First-principles data

[DFT-r2SCAN] LiScSi₂O₆ pyroxene (space group C2/c): mean atoms-in-molecules (AIM) basin volume for Li = 3.5 Å^3, mean atoms-in-molecules (AIM) basin volume for Sc = 8.3 Å^3, mean atoms-in-molecules (AIM) basin volume for Si = 2.7 Å^3, mean atoms-in-molecules (AIM) basin volume for O = 15.5 Å^3
[DFT-r2SCAN] Sc₄MgZn₃ (space group R3̄m): Vzz(Mg) = -0.45 ×10²¹ V/m², EFG asymmetry parameter η at the Mg site = 0.00, unsigned quadrupole coupling constant (QCC) of Mg = 2.16 MHz, highest nuclear quadrupole resonance frequency of magnesium = 0.647 MHz
[DFT-r2SCAN] Cu₇Si (space group Fm3̄m): modulus of elasticity in shear = 55.0 GPa, Young's modulus = 149 GPa, Poisson's ratio ν = 0.35, crystallographic density Dx = 8.53 g/cm^3, bulk modulus −V(∂P/∂V) = 167 GPa, elastic anisotropy index Aᵁ = 2.3
[r²SCAN+rVV10] C₁₇H₁₂O₄ (space group P1̄): effective mass of holes at 11° to the ab-plane normal = 2.2 m0, hole effective mass at 13° from [11̄0] = 3.1 m0, hole effective mass at 11° from [110] = 15 m0
[DFT-r2SCAN] La₆Ni₆P₁₇ (space group I4̄3m): unscreened Drude ħω_p = 1.60 eV, lowest volume plasmon energy Ep = 16.07 eV, solar absorptivity of the opaque material = 56 %, luminous transmittance of a 10 nm thick film = 21 %, average interband ε₂ between 800 and 2500 nm = 9.8
[DFT-r2SCAN] Ni2InSeS2 (space group Cc): Pugh's ductility index (B/G) = 2.69, longitudinal speed of sound = 4.31 km/s, speed of sound (transverse waves) = 2.15 km/s, average speed of sound = 2.41 km/s, Debye temperature θD = 264 K, amorphous limit of the lattice thermal conductivity = 0.65 W/mK
[DFT-r2SCAN] SrCu₂(BO₃)₂ (space group I4̄2m): electron DOS mass mde = 5.0 m0, CB effective density of states at 300 K = 2.8e+20 cm⁻³, splitting between the lowest CB and the next like-spin CB = 0.13 eV, valence-band hole effective mass = 28 m0, hole density-of-states effective mass = 18 m0, effective density of states in the valence band at 300 K = 2e+21 cm⁻³
[DFT-r2SCAN] ScW2Tc3 (space group P4/mmm): average interband ε₂ between 800 and 2500 nm = 36